{"compound": "Ta2BC", "space_group": "Cmcm", "method": "DFT (r2SCAN)", "density [g/cc]": 14.12, "formation energy with respect to competing phases [meV per atom]": 47, "cohesion energy [eV atom⁻¹]": 8.13, "DOS(EF) [per eV per atom]": 0.33}
{"compound": "Co3Cu5C", "space_group": "P-3m1", "method": "DFT (r2SCAN)", "maximum atomic magnetic moment μ_max [Bohr magnetons]": 1.93, "magnetisation μ0M [T]": 0.00, "abs(P(EF)) [%]": 0.00, "energy by which FM order is favored over the best competing order [meV per magnetic atom]": -9}
{"compound": "WMo2Ni3Pd3", "space_group": "Pmmn", "method": "DFT (r2SCAN)", "density [g/cc]": 11.91, "formation energy with respect to competing phases [meV per atom]": 47, "DOS(EF) [per eV per atom]": 0.64}
{"compound": "AlTiCS2", "space_group": "Cmcm", "system": "(132)-oriented surface", "method": "DFT-PBEsol", "vacuum work function [eV]": 5.3}